clean W(110), reaction HfCp(OMe)3 → C8H13HfO3* + H* (by C-H scission; HfCp(OMe)3 = (cyclopentadienyl)trimethoxohafnium) at a full inhibitor layer of aniline (bound by aniline → C6H6N* + ½ H2; 2.7 per nm²), 1.48 nm² cell
functional: optB88-vdW//r²SCAN+rVV10
remark: not checked against measurements
transition-state energy relative to the separated reactants: 0.35 eV
Ea from the adsorbed state: 1.38 eV
TS energy on the inhibited surface relative to that on the uninhibited surface, each at its best site: 2.78 eV
final-state energy with products adsorbed, relative to reactants at infinite separation: -0.96 eV

m-HfO₂(1̄11) with surface hydroxyls present as bridging OH (2.3 nm⁻²) and terminal OH (2.3 nm⁻²), reaction MoCl5 → MoCl4* + Cl*, 1.31 nm² cell
functional: ωB97M-V//r²SCAN+rVV10
remark: r2SCAN+rVV10 missed its lab check on barriers; a higher saddle may lie on the way; an unconfirmed saddle; includes a rearrangement of the surface; other bonds change too; the saddle covers only part of the step; the saddle may be that of another motion
Ea from the adsorbed state: 0.22 eV

model SiOCH: methylated a-SiO₂, 2.8 Si-CH₃ nm⁻², 1.4 OH nm⁻², hydridodimethylaluminium adsorbed on a full inhibitor layer of (dimethylamino)trimethylsilane (bound by SiMe3(NMe2) + H* → SiC3H9* + C2H7N; 0.7 per nm²), 1.45 nm² cell
functional: transition-state theory on optB88-vdW//r²SCAN+rVV10
remark: not checked against measurements; one patch of a glass that a learned potential made; the slab may have a lower form; with estimated vibrations
Arrhenius activation energy of molecular desorption at 250 °C: 0.87 eV
150 °C rate constant for desorption as the intact molecule, as log10(k/s⁻¹): 8.7
250 °C rate constant for desorption as the intact molecule, as log10(k/s⁻¹): 10.6
350 °C rate constant for desorption as the intact molecule, as log10(k/s⁻¹): 12.0

clean TiN (100) facet, reaction [C4H9S]* + GaMe3 → Me* + [C4H9S]GaMe2 (GaMe3 = trimethylgallium) at a full inhibitor layer of butanethiol (bound by BuSH → C4H9S* + ½ H2; 5.6 per nm²), less one molecule per cell,, 1.78 nm² cell, gas at 10 Pa
functional: transition-state theory on rev-vdW-DF2//r²SCAN+rVV10
remark: not checked against measurements; from a constrained structure, not a true saddle; the products lie above the transition state; the reference layer relaxed to a lower form; the top may be a constrained point on the way into the layer; with estimated vibrations
Arrhenius activation energy Ea with the adsorbed state as initial state, T = 250 °C: 1.16 eV
log10(k/s⁻¹) from the adsorbed state at 250 °C: 0.9
base-10 logarithm of the reactive sticking coefficient, 250 °C: -13.8

clean Cu(110), reaction Ru(EtCp)2 → C14H17Ru* + H* (by C-H scission; Ru(EtCp)2 = bis(ethylcyclopentadienyl)ruthenium), 1.08 nm² cell, gas at 10 Pa
functional: transition-state theory on r²SCAN+rVV10
remark: this method missed its lab check on sticking probabilities; crowded by its periodic images
Arrhenius activation energy Ea with the adsorbed state as initial state, T = 250 °C: 0.73 eV
log₁₀ of the Arrhenius prefactor for the surface reaction starting from the adsorbed state, in s⁻¹, at 250 °C: 12.5
log10(k/s⁻¹) from the adsorbed state at 250 °C: 5.4

bare Ru(0001), H2 adsorbed on a full inhibitor layer of diethyl sulfide (bound by Et2S → C2H5S* + C2H5*; 2.5 per nm²), 1.57 nm² cell
functional: optB88-vdW//r²SCAN+rVV10
remark: r2SCAN+rVV10 missed its lab check on layers' densities and losses; a bond of the adsorbed molecule is much longer than in the gas; the reference surface relaxed to a lower form
adsorption energy for molecular (undissociated) adsorption, negative if favourable: -0.28 eV